At the r²SCAN+rVV10 level, Al8Sb7N (F-43m) shows a degree of elongation of the equilibrium particle shape of 1, a Wulff shape flatness of 1, a weighted surface energy of the Wulff shape of 0.528 J m⁻², a 5 nm particle formation energy of -0.060 eV atom⁻¹ and a degree of sphericity of the equilibrium crystal habit of 0.92. At the DFT (r2SCAN) level, Y4C5 (Pmc2_1) shows a degree of elongation of the equilibrium particle shape of 1.2, a Wulff shape flatness of 1.29, a percentage area of the main crystallographic form in the equilibrium habit of 42 %, a weighted surface energy of the Wulff shape of 1.23 J m⁻², a 5 nm particle formation energy of -0.309 eV atom⁻¹ and a degree of sphericity of the equilibrium crystal habit of 0.90. At the r²SCAN+rVV10 level, ScCdSn (Cmmm) shows a degree of elongation of the equilibrium particle shape of 1.06, a Wulff shape flatness of 1.14, a percentage area of the main crystallographic form in the equilibrium habit of 42 %, a weighted surface energy of the Wulff shape of 1.05 J m⁻², a 5 nm particle formation energy of -0.294 eV atom⁻¹ and a degree of sphericity of the equilibrium crystal habit of 0.94. According to DFT (r2SCAN), monticellite (CaMgSiO4) (Pnma) has a degree of elongation of the equilibrium particle shape of 1, a Wulff shape flatness of 1.258, a percentage area of the main crystallographic form in the equilibrium habit of 34 %, a weighted surface energy of the Wulff shape of 1.27 J m⁻², a 5 nm particle formation energy of -3.092 eV atom⁻¹ and a degree of sphericity of the equilibrium crystal habit of 0.93. At the DFT (r2SCAN) level, Zr6ON5 (C2/m) shows a degree of elongation of the equilibrium particle shape of 1, a Wulff shape flatness of 1.011, a weighted surface energy of the Wulff shape of 1.57 J m⁻², a 5 nm particle formation energy of -1.888 eV atom⁻¹ and a degree of sphericity of the equilibrium crystal habit of 0.84. According to r²SCAN+rVV10, IST (Immm) has a degree of elongation of the equilibrium particle shape of 1.01, a Wulff shape flatness of 1.03, a weighted surface energy of the Wulff shape of 0.457 J m⁻², a 5 nm particle formation energy of -0.205 eV atom⁻¹ and a degree of sphericity of the equilibrium crystal habit of 0.89. According to r²SCAN+rVV10, SrLaO (C2/m) has a degree of elongation of the equilibrium particle shape of 1.06, a Wulff shape flatness of 1.353, a percentage area of the main crystallographic form in the equilibrium habit of 23 %, a weighted surface energy of the Wulff shape of 0.53 J m⁻², a 5 nm particle formation energy of -1.868 eV atom⁻¹ and a degree of sphericity of the equilibrium crystal habit of 0.91. According to r²SCAN+rVV10, rubidium hexachloroantimonate(V) (C2/c) has a degree of elongation of the equilibrium particle shape of 1.132, a Wulff shape flatness of 1.19, a percentage area of the main crystallographic form in the equilibrium habit of 42 %, a weighted surface energy of the Wulff shape of 0.16 J m⁻², a 5 nm particle formation energy of -1.321 eV atom⁻¹ and a degree of sphericity of the equilibrium crystal habit of 0.89. According to r²SCAN+rVV10, L12 MnNi3 (Pm-3m) has a degree of elongation of the equilibrium particle shape of 1, a Wulff shape flatness of 1, a percentage area of the main crystallographic form in the equilibrium habit of 43 %, a weighted surface energy of the Wulff shape of 2.699 J m⁻², a 5 nm particle formation energy of 0.026 eV atom⁻¹ and a degree of sphericity of the equilibrium crystal habit of 0.96. At the DFT (r2SCAN) level, Zr2FeCo3 (R-3m) shows a degree of elongation of the equilibrium particle shape of 1.002, a Wulff shape flatness of 1, a weighted surface energy of the Wulff shape of 2.32 J m⁻², a 5 nm particle formation energy of 0.036 eV atom⁻¹ and a degree of sphericity of the equilibrium crystal habit of 0.98. According to DFT (r2SCAN), V6MnGa (Pm-3) has a degree of elongation of the equilibrium particle shape of 1, a Wulff shape flatness of 1, a percentage area of the main crystallographic form in the equilibrium habit of 44 %, a weighted surface energy of the Wulff shape of 2.57 J m⁻², a 5 nm particle formation energy of 0.089 eV atom⁻¹ and a degree of sphericity of the equilibrium crystal habit of 0.97. According to r²SCAN+rVV10, cryolite-type sodium hexafluoroyttrate has a degree of elongation of the equilibrium particle shape of 1.101, a Wulff shape flatness of 1.05, a percentage area of the main crystallographic form in the equilibrium habit of 19 %, a weighted surface energy of the Wulff shape of 0.53 J m⁻², a 5 nm particle formation energy of -3.491 eV atom⁻¹ and a degree of sphericity of the equilibrium crystal habit of 0.95. At the DFT (r2SCAN) level, A15 Mo3Ge (Pm-3n) shows a degree of elongation of the equilibrium particle shape of 1, a Wulff shape flatness of 1, a percentage area of the main crystallographic form in the equilibrium habit of 43 %, a weighted surface energy of the Wulff shape of 2.51 J m⁻², a 5 nm particle formation energy of 0.135 eV atom⁻¹ and a degree of sphericity of the equilibrium crystal habit of 0.97. According to r²SCAN+rVV10, GaTe (I4/mmm) has a degree of elongation of the equilibrium particle shape of 1, a Wulff shape flatness of 1.39, a percentage area of the main crystallographic form in the equilibrium habit of 84 %, a weighted surface energy of the Wulff shape of 0.232 J m⁻², a 5 nm particle formation energy of -0.153 eV atom⁻¹ and a degree of sphericity of the equilibrium crystal habit of 0.88. According to DFT (r2SCAN), Ru2Ir (Cmcm) has a degree of elongation of the equilibrium particle shape of 1.03, a Wulff shape flatness of 1.033, a weighted surface energy of the Wulff shape of 3.06 J m⁻², a 5 nm particle formation energy of 0.275 eV atom⁻¹ and a degree of sphericity of the equilibrium crystal habit of 0.95. At the DFT (r2SCAN) level, Zr2O (P312) shows a degree of elongation of the equilibrium particle shape of 1, a Wulff shape flatness of 1.06, a percentage area of the main crystallographic form in the equilibrium habit of 39.8 %, a weighted surface energy of the Wulff shape of 1.76 J m⁻², a 5 nm particle formation energy of -1.733 eV atom⁻¹ and a degree of sphericity of the equilibrium crystal habit of 0.94.